Calculated properties

Q: What does r2SCAN give for LiO4RhTi (110) (Imma)?
A: The surface energy is 1.21 J/m2.

Task: estimate the r2SCAN result for the (210) surface of NiIr3Si2 (P-4m2) (no spin).
Answer: surface energy 2.28 J/m2

Task: estimate the r2SCAN result for N5TaTi4 (310) (I4/m).
Answer: surface energy 1.47 J/m2

Q: What does r2SCAN give for CoErTh (001) (P21/m) (spin-unpolarized)?
A: The surface energy is 0.68 J/m2.

Task: estimate the r2SCAN result for BHf5Sb3 (10-10) (P63/mcm).
Answer: surface energy 1.14 J/m2

Task: estimate the r2SCAN result for the (001) surface of Rh5InAl4 (P4/mmm).
Answer: surface energy 1.46 J/m2

Q: What does r2SCAN give for the (001) surface of Ag2ZnSiTe3S (Cm)?
A: The surface energy is 0.33 J/m2.

Q: What does r2SCAN give for the (11-20) surface of BaErAl3SiO3N4 (P63mc)?
A: The surface energy is 1.90 J/m2.